{"formula": "hexagonal InAu2Sr", "sg": "P6_3/mmc, No. 194", "xc": "WC", "D(E) averaged from about 0.2 eV below to about 0.2 eV above EF [states/eV per atom]": 0.447}
{"formula": "Ga2Mg2S2Se3", "case": "chlorine incorporated on the sulfur sublattice (ClS) in a sheet, with 12.5% chlorine", "xc": "r²SCAN+D3(BJ)", "remark": "doubtful: the k-mesh, or the interpolation on it, may be too coarse", "work function [eV]": 3.74}
{"formula": "trigonal VTaHf", "sg": "P3m1, No. 156", "xc": "DFT-LDA", "net magnetization [μB/atom]": 0.00}
{"formula": "Ti2WNb2C5", "sg": "R3m", "case": "neutral Ti vacancy (site 2 of 2), 40-atom cell, from the pure elements", "xc": "HSE06 hybrid DFT", "remark": "doubtful: it includes the strain energy of another functional's geometry", "ΔEf [eV]": 7.34}
{"formula": "tetragonal AlNaSe2", "sg": "I-42d, No. 122", "case": "(110)-oriented surface, slab thickness = 4.7 Å", "xc": "r2SCAN meta-GGA", "CBM depth below vacuum [eV]": 2.44}
{"formula": "orthorhombic ordered Mg0.5Hg0.5S", "sg": "Pmc2_1, No. 26", "case": "(010)-oriented surface, slab thickness = 14.0 Å", "xc": "PBEsol+D3", "remark": "doubtful: it includes the strain energy of another functional's geometry", "surface energy [J m-2]": 0.47}
{"formula": "chalcopyrite zinc silicon arsenide", "case": "platinum incorporated on the zinc sublattice (PtZn), substituted fraction x = 1/10", "xc": "HSE06 hybrid DFT", "ΔE_sub [eV]": 1.01}
{"formula": "cubic ordered Sr0.75Ca0.25O", "sg": "Pm-3m, No. 221", "case": "neutral helium interstitial defect (He_i), vs. pure elements, 32 atoms/cell", "xc": "r²SCAN+rVV10", "ΔEf [eV]": 1.17}
{"formula": "orthorhombic GaCrAg2F8", "sg": "Cmmm, No. 65", "xc": "GGA-PBEsol", "largest atomic spin magnetic moment [Bohr magnetons]": 2.475}
{"formula": "monoclinic CdPbOCl2", "sg": "P2_1/c, No. 14", "case": "(010)-oriented surface, slab thickness = 6.0 Å", "xc": "r²SCAN+rVV10", "surface energy [J m-2]": 0.33}
{"formula": "orthorhombic Au3Lu", "sg": "Pmmn, No. 59", "xc": "r2SCAN meta-GGA", "volume [Å³/atom]": 19.0}
{"formula": "Y2PbTe4", "sg": "C2/m", "xc": "MACE-MPA-0 (machine-learned potential)", "Hill shear modulus [GPa]": 15.66, "VRH Young's modulus [GPa]": 40.29, "Poisson's ratio (Hill)": 0.286, "longitudinal sound velocity vl (polycrystalline) [km/s]": 3.024, "S-wave velocity of the polycrystalline material [km/s]": 1.654, "Debye temperature (elastic) [K]": 164.6}